First-principles data

aqueous-phase reaction between HF and Si(OH)3(CH2NH2) forming CH3(NH2) and SiF(OH)3, in pure water, 1 M undissociated molecules, continuum solvation only | LC-ωPBE-D3(BJ)/SMD//B3LYP-D4 (remark: checked against only a few measurements; the continuum hydrates HF too weakly) | free-energy change ΔG from reactants to products at 25 °C: -146.6 kJ/mol
polar orthorhombic (Pca21) HfO2 with Ba on 3.12% of the cation sites and compensating vacancies on 1.56% of the O sites, (111) film at +1% biaxial strain, one quasi-random Hf31BaO63 cell, lowest unconstrained path found for polarization reversal in 32 formula units | r2SCAN+rVV10 | cell volume per cation at the saddle point: 33.54 Å^3 | calculated VBM–CBM gap (at the transition state): 4.6 eV
2×1-reconstructed clean Si(001) surface at +3.0% biaxial in-plane strain, reaction SiH3CH3(g) → SiH2CH3* + H* (dissociative adsorption) at the two atoms of one dimer (bare Si and bare Si), 2.51 nm² supercell | HSE06-D3(BJ)//r2SCAN+rVV10 (remark: r2SCAN+rVV10 missed its lab check on barriers) | forward reaction barrier from the adsorbed state: 0.27 eV | ETS − E(separated reactants): -0.45 eV | reverse reaction barrier: 2.00 eV | Ea,overall (largest energy increase from any state to a later one): 0.27 eV
clean Cu(111), reaction HfCp(NMe2)3 → C11H22HfN3* + H* (by C-H scission; HfCp(NMe2)3 = (cyclopentadienyl)tris(dimethylamido)hafnium) at a full inhibitor layer of 1,3-dimethylimidazol-2-ylidene (bound by IMe → C5H7N2* + ½ H2; 3.4 per nm²), surface cell area 1.48 nm² | r2SCAN+rVV10 (remark: the inhibitors move aside, over an unknown barrier) | reacting C-H distance at the transition state: 2.01 Å | reacting H-Cu distance at the transition state: 3.14 Å | reacting C-Cu distance at the transition state: 4.11 Å
BH3* → BH2* + H* on Mo(110) already carrying 1.7 × 10¹⁴ (CH3)3CN/cm², supercell area of 1.75 nm² | optB88-vdW//rev-vdW-DF2 (remark: the same calculation in rev-vdW-DF2 missed its lab check on clean surfaces' barriers) | barrier height from the adsorbed reactant to the transition state: 0.36 eV | reverse activation barrier from the separately adsorbed products: 0.62 eV
a-Hf2Si2O5N2, reaction Si-O + H2O → Si-OH + H-O of one molecule with one Si-O bond, at one 1.62 Å bond selected for low transition-state and product energies, attacked Si coordinated by 3 O and 1 N, leaving O by 2 Si, Si–O–Si angle 132° | r2SCAN+rVV10 (remark: this method missed its lab check on reaction energies; a learned potential made the glass; other bonds change too; the search is unsure in glasses with a metal; includes a lasting rearrangement of the glass) | reaction energy relative to the gas-phase molecule and the pristine glass (negative = exothermic): -1.12 eV
gaseous Ru(OAc)3, name: tris(acetato)ruthenium | ωB97M-V without VV10//ωB97X-D3(BJ) | total dipole moment: 0.14 D
an O vacancy near the interface of GeO2 on Ge(001), 4.9 Å into the amorphous GeO2 from interface 2, at a site bonded to 2 Ge | HSE06 hybrid DFT (remark: one site in one model; one charge is only metastable; not converged with the cell's size; this method missed its lab check) | Et − Ev (+2/+1), Ge: -0.02 eV | trap depth below the Ge conduction band, +2/+1 transition: 0.69 eV | thermodynamic transition level ε(+2/+1) relative to the valence band maximum of amorphous GeO2: 3.29 eV | trap level (+2/+1) below EC of a-GeO2: 1.90 eV | Et − Ev (+2/0), Ge: -0.04 eV | trap depth below the Ge conduction band, +2/0 transition: 0.70 eV
O loss from adsorbed MoO(NH) to give Mo(NH)* and O* on β-Mo2N(001) with Mo/N termination | harmonic transition-state theory on r2SCAN+rVV10//rev-vdW-DF2 (remark: the same calculation in rev-vdW-DF2 missed its lab check on barriers; the saddle has no imaginary mode on a rigid slab) | log10(k1/s⁻¹), forward step, T = 200 °C: -10.1 | log10(k1/s⁻¹), forward step, T = 300 °C: -6.0 | log10(k1/s⁻¹), forward step, T = 400 °C: -3.2
Sb adatom on free-standing graphene with a tetravacancy (one C and its three nearest neighbours removed), adatom at its adsorption site, supercell with 68 sheet atoms | r2SCAN+rVV10 | E_vac − EF on the atom's side: 4.65 eV
B-doped wurtzite Al0.75Sc0.25N with B on 8.33% of cation sites, (0001)-oriented film at +2% biaxial strain, single Al32Sc12B4N48 special quasirandom structure, lowest unconstrained polarization-switching path found for 48 formula units | r2SCAN+rVV10 (remark: not checked against measurements) | polarisation switching barrier: 55.0 meV per formula unit
TiN(100) (bare) versus OH-terminated a-SiO2 at 4.1 per nm², initial uptake of (1-ethyl-1,4-cyclohexadiene)(ethylbenzene)ruthenium after the inhibitor butanal (100 Pa; a full layer wherever it stays), gas-phase precursor at a pressure of 10 Pa | transition-state theory on rev-vdW-DF2//r2SCAN+rVV10 (no better than guessing on published processes) (remark: this method missed its lab check on sticking probabilities; first steps on ideal surfaces, not a film's selectivity; one patch of a glass that a learned potential made; the limits are for a further step that takes 1 s or no time; the reference surface relaxed to a lower form; the slab has a lower form; this approach missed its lab check on selectivity; uptake on SiO2 is rough; uptake on TiN(100) may be too low) | log₁₀ of uptake rate on TiN(100) over SiO2 (lower limit, 150 °C): -62.9 | log₁₀ of uptake rate on TiN(100) over SiO2 (lower limit, 250 °C): -50.9 | log₁₀ of uptake rate on TiN(100) over SiO2 (lower limit, 350 °C): -42.6 | log10 of the TiN(100)/SiO2 uptake rate ratio, upper limit, at 150 °C: -56.8 | log10 of the TiN(100)/SiO2 uptake rate ratio, upper limit, at 250 °C: -43.1 | log10 of the TiN(100)/SiO2 uptake rate ratio, upper limit, at 350 °C: -35.4
Hf0.5Zr0.5O2:(Y,Nb) in the polar Pca2₁ phase, on 12.5% and 12.5% of cation sites respectively, σ = 0, Hf12Zr12Y4Nb4O64 SQS (one configuration), monodomain, direction 1 = longest axis, direction 3 = +P defined from the fluorite structure | DFT (PBEsol) (remark: not checked against measurements) | d33 piezoelectric coefficient: -2.7 pm/V | d31 piezoelectric coefficient: -4.3 pm/V | d32 piezoelectric coefficient: -2.5 pm/V | d15 piezoelectric coefficient: -3.9 pm/V | d24 piezoelectric coefficient: 10.3 pm/V | d33,f piezo coefficient of a clamped thin film (c-axis direction): -4.76 pm/V
rhodium incorporated at one Si lattice site 0.5 Å beneath the Si-terminated (112) surface of MoSi2 (tetragonal) | rev-vdW-DF2 (remark: this method missed its lab check on pure metals; metastable, as a structure with a displaced host atom lies lower) | substitutional energy of Rh at the Si site (μ_Rh and μ_Si from the pure solids): 0.12 eV | E_seg (vs. equivalent site 4.4 Å deep, negative when this site is preferred): -2.21 eV
the Σ83 (735)[11-2] symmetric tilt grain boundary in rock-salt HfN | LAK + Landauer transport (remark: the same calculation in r2SCAN missed its lab check on pure metals' clean boundaries) | specific resistance: 2.34 fΩ m² | average electron reflection coefficient: 73.0 % | area-normalized Landauer conductance: 0.3124 ×10¹⁵ S/m²
bare Ru(0001), reaction [C2H5O]* + Hf(NEtMe)4 → NEtMe* + [C2H5O]Hf(NEtMe)3 (Hf(NEtMe)4 = tetrakis(ethylmethylamido)hafnium) at a full inhibitor layer of ethanol (bound by EtOH → C2H5O* + ½ H2; 5.7 per nm²), 1.57 nm² cell | optB88-vdW//r2SCAN+rVV10 (remark: not checked against measurements) | reaction energy from the separated reactants to the adsorbed products: -0.89 eV
Fe in Im-3m, in shear on (001) along [100], other stresses relaxed | DFT (PBEsol) | total magnetization per 1-atom cell under 0% shear strain: 2.1 μB | total magnetization per 1-atom cell under 1.4% shear strain: 2.1 μB | total magnetization per 1-atom cell under 3.5% shear strain: 2.11 μB | total magnetization per 1-atom cell under 7% shear strain: 2.13 μB | total magnetization per 1-atom cell under 10.5% shear strain: 2.16 μB | total magnetization per 1-atom cell under 14% shear strain: 2.19 μB
w-AlN, complex of a vacancy on the N sublattice and O at the N position, charge -1, spin 1/2, about Cs symmetry, nucleus: Al with 3 N at 1.92 to 1.93 Å and 1 Al at 2.61 Å, 2.61 Å from the atom with the most spin | DD-PBE0 on HSE06 geometries | ²⁷Al quadrupolar coupling constant: -7.24 MHz | N↑ − N↓ in the atom's Voronoi cell: 0.037 electrons
amorphous InGaZnO4, O atom (bonded to 1 In and 2 Ga; 2.89 Å from the defect) at interstitial H (charge -1; as a hydroxyl; nearest metals Ga at 2.5 Å, Zn at 2.7 Å, In at 3.0 Å, In at 3.2 Å and Zn at 3.6 Å) | r2SCAN meta-GGA (remark: not checked against measurements; a learned potential made the glass; metals trap two of the electrons, and in HSE06 such forms are almost never as stable as charge +1; includes a lasting rearrangement of the glass; without the cell's charged background, about 0.2 eV higher per unit of positive charge; with the core hole its sign may differ) | initial-state contribution to the O 1s binding energy shift from the average over O atoms in the defect-free film: 0.23 eV | ΔEB(O 1s, initial state) with respect to the same site in the defect-free cell: -0.01 eV
gaseous Hf(OMe)4(NHMe2), name: (dimethylamine)tetramethoxohafnium | r2SCAN-D4//ωB97X-D3(BJ) (remark: not checked against measurements) | first vertical ionization energy: 8.16 eV
gaseous ZrOI2, name: diiodooxozirconium | CCSD(T)//ωB97X-D3(BJ) (remark: not checked against measurements; probably a little low, as the bonds to iodine come out too short) | EA_v: 2.05 eV | vertical electron detachment energy of the anion: 2.27 eV
amorphous Al2O3 on amorphous In3GaZn2O8, In atom (bonded to 5 O at 2.00 to 2.34 Å; 2.7 Å into the amorphous In3GaZn2O8 from the interface) in a stack | HSE06 hybrid DFT (remark: one small model of the interface) | IAO-derived net atomic charge q(In) in the ground state: 1.25 e
Al(N(CH3)2)3* + ScCl3* → Al(N(CH3)2)3Cl* + ScCl2* on the Al/Sc-terminated Al3Sc(111) surface | rev-vdW-DF2 (remark: this method missed its lab check) | transition-state energy relative to the separately adsorbed reactants: 1.25 eV
O vacancy close to the o-Hf0.5Zr0.5O2(100)/a-SiO2 heterointerface, z = 4.4 Å into a-SiO2 (z = 0 at interface 1), bonding neighbors: 2 Si | HISS (remark: one site in one model; not converged with the cell's size; the same calculation in HSE06 missed its lab check) | thermodynamic transition level (+2/0) with respect to the valence band maximum of orthorhombic Hf0.5Zr0.5O2: 4.94 eV
beta-Ga2O3, interstitial O, lowest-energy configuration for each charge state | DD-r2SCAN (remark: not checked against measurements) | lowest principal value of the force dipole tensor at defect charge q = -2, Fermi level at the top of the valence band (positive when it dilates the crystal): -2.7 eV | middle principal elastic dipole moment at charge -2, Fermi level at VBM (sign convention: positive expands the crystal): 18.5 eV | largest principal value of the elastic dipole tensor in charge state -2 with the Fermi level at the VBM (positive for lattice expansion): 23.5 eV
3C-GaP, phosphorus–gallium divacancy, q = +1, S = 1/2, approximate Cs symmetry | HSE06 hybrid DFT | integrated spin density summed over all Ga sites: 0.08 electrons | integrated spin density summed over all P sites: 0.92 electrons
ZnCl2* dissociation to ZnCl* + Cl* at the (0001) surface of cobalt | RPBE//rev-vdW-DF2 (remark: the saddle is mainly another motion than the bond's breaking; further bonds break past the saddle) | barrier height from the adsorbed reactant to the transition state: 0.08 eV | transition-state energy relative to the gas-phase reactant: -0.43 eV
gas-phase dissociative ionization e⁻ + Ni(C2Me2)(CO)2 → Ni(C2Me2)(CO)⁺ + CO + 2 e⁻, C2Me2: 2-butyne | ωB97M-V//ωB97X-D3(BJ) (remark: not checked against measurements; far from the other functionals; the double hybrid and the other functionals disagree) | thermochemical reaction threshold ΔE(0 K): 7.92 eV
gaseous CuCl(PH3), name: chloro(phosphine)copper | binary-encounter-Bethe (BEB) theory on Hartree-Fock orbitals with an ωB97M-V threshold (remark: not checked against measurements; Hartree-Fock's electronic state may differ from DFT's) | total electron ionization (EI) cross-section maximum: 10.4 Å² | incident electron energy at maximum ionization cross section: 80 eV
benzene adsorbed on bare C54-TiSi2(001), molecular adsorption, coverage 0.64 nm⁻² | rev-vdW-DF2 (remark: not checked against measurements; the thin slab distorts; the surface is metastable, as it has a lower form) | electronic adsorption energy ΔE_ads, exothermic negative: -0.70 eV
the gas-phase dissociation SiCl2(thf) → SiCl2 + THF, thf: tetrahydrofuran | ωB97M-V//ωB97X-D3(BJ) (remark: not checked against measurements) | bond dissociation energy (BDE) at 0 K: 0.81 eV
perovskite-type SrTiO3 in which calcium replaces 5 of the strontium atoms in 8 formula units, one quasirandom cell at its zero-stress lattice parameters, Pm space group, pseudocubic axes ordered a ≤ b ≤ c | DFT-LDA (remark: not checked against measurements) | unit-cell dimension a: 3.797 Å | unit-cell dimension b: 3.805 Å | c-axis lattice constant: 3.810 Å | V_cell/Z: 55.03 Å^3